With DFT (PBEsol), we obtain for Rh5Zn (space group P4/mmm, tetragonal) (+2.4% biaxial strain in (001), no Poisson relaxation) a lowest optical phonon at the zone centre (negative if imaginary) of 84.72 cm⁻¹.

Calculations on BaCaLaNbO6 (space group I-4, tetragonal) with r²SCAN+D3(BJ)-ATM yield a volume of 15.1 Å³ per atom.